DFT results

amorphous InGaZnO4, O atom (bonded to 2 In and 2 Ga; 2.48 Å from the defect) at an O vacancy holding one H (charge -1; as H on metal; the missing O was bonded to 1 In, 1 Ga and 1 Zn; nearest metals In at 1.8 Å, Zn at 1.9 Å, Ga at 2.1 Å, In at 2.7 Å and In at 3.5 Å); r²SCAN (remark: not checked against measurements; a learned potential made the glass; it may ionize in a larger cell; metals trap two of the electrons, and in HSE06 such forms are almost never as stable as charge +1; without the cell's charged background, about 0.2 eV higher per unit of positive charge; with the core hole its sign may differ); ΔEB(O 1s, initial state) with respect to the pristine-film O average: 0.29 eV; initial-state ΔBE(O 1s) vs. the same atom without the defect: 0.15 eV
In-Ga-Zn oxide (amorphous, 1:3:6 metal atomic ratio), O atom (bonded to 1 In and 3 Zn; 3.12 Å from the defect) at an O vacancy holding one H (charge -1; as H on metal; the missing O was bonded to 1 Ga and 3 Zn; nearest metals Zn at 1.4 Å, Zn at 1.4 Å, Zn at 1.6 Å, Zn at 3.4 Å and Zn at 3.4 Å); r²SCAN (remark: not checked against measurements; a learned potential made the glass; metals trap two of the electrons, and in HSE06 such forms are almost never as stable as charge +1; without the cell's charged background, about 0.2 eV higher per unit of positive charge; with the core hole its sign may differ); ΔEB(O 1s, initial state) with respect to the pristine-film O average: -0.03 eV; initial-state ΔBE(O 1s) vs. the same atom without the defect: -0.07 eV
In-Zn-O in the amorphous phase (In:Zn at. ratio 5:1), O atom (bonded to 4 In; 2.66 Å from the defect) at interstitial H (charge -1; as a hydroxyl; nearest metals In at 2.5 Å, In at 2.6 Å, In at 2.6 Å, In at 2.7 Å and In at 3.0 Å); r²SCAN (remark: not checked against measurements; a learned potential made the glass; it may ionize in a larger cell; metals trap two of the electrons, and in HSE06 such forms are almost never as stable as charge +1; includes a lasting rearrangement of the glass; without the cell's charged background, about 0.2 eV higher per unit of positive charge; with the core hole its sign may differ); ΔEB(O 1s, initial state) with respect to the pristine-film O average: -0.47 eV; initial-state ΔBE(O 1s) vs. the same atom without the defect: -0.06 eV
amorphous In-Ga-Zn oxide (In:Ga:Zn = 5:1:3), O atom (bonded to 4 In; 3.46 Å from the defect) at interstitial H (charge +1; as a hydroxyl; nearest metals Zn at 2.4 Å, In at 2.6 Å, Ga at 2.6 Å, In at 2.8 Å and In at 3.1 Å); r²SCAN (remark: not checked against measurements; a learned potential made the glass; without the cell's charged background, about 0.2 eV higher per unit of positive charge; with the core hole its sign may differ); ΔEB(O 1s, initial state) with respect to the pristine-film O average: 0.32 eV; initial-state ΔBE(O 1s) vs. the same atom without the defect: 0.08 eV